Computed values

Crystal	Case	Functional	Remark	s-orbital spin population in the atom's PAW sphere [electrons]	p-projected spin density integrated over the atomic PAW sphere [electrons]
amorphous InGaZnO4	O atom (neighbours Ga at 1.85 Å (which has 4 O), Zn at 1.94 Å (4 O), Zn at 1.98 Å (4 O); 2.39 Å from the defect) at interstitial H (charge 0; as H on metal; nearest metals Zn at 2.0 Å, Ga at 2.3 Å, Ga at 2.5 Å, Zn at 2.6 Å and Zn at 2.7 Å)	HSE06 on r2SCAN geometries	a learned potential made the glass; the structure isn't a minimum in HSE06; this form is never the stable one in HSE06	0.003	0.046